Calculations on Ir₂Rh₃Cr₄ (space group C2/m) with r2SCAN yield a DOS at EF of 0.84 per eV per atom.

Calculations on Cu₆MgCa₁₂ (space group Im-3) with r2SCAN yield a DOS at EF of 0.68 per eV per atom.